Crystal, Space group, Theory, Density ρ [g cm⁻³], Energy relative to competing phases [meV atom⁻¹], E_coh per atom [eV per atom], Density of states at the Fermi level [per eV per atom]
RhRu4FeTi2B2, P4/mbm, r2SCAN meta-GGA, 9.12, 19, 6.27, 0.39